The band of the rock of CH3 bonded to N (mixed with the antisymmetric deformation of CH3 bonded to N; the highest in wavenumber of 3 such; 3 modes per cell) at the reacting site after the step Ge-O-H* + Hf(NMe2)4 → Ge-O-Hf(NMe2)3* + HNMe2 (earlier: GeCl4 binds at O-H and loses Cl as HCl, then H2O replaces the grafted group's Cl with OH, releasing HCl (three times)) on hydroxylated α-cristobalite SiO2(101) (single silanols, 4.9 OH/nm²) (computational cell 1.6 nm² in area) was studied in DFT (PBEsol) (remark: not checked against measurements; the product may have lower forms; rough, from few k-points), where its sum of the two in-plane components of the infrared intensity per cell equals 130 km/mol.